DFT results

[PBEsol] Zr3NiCu2Al3 (P-62m): volume = 16.0 Å³ per atom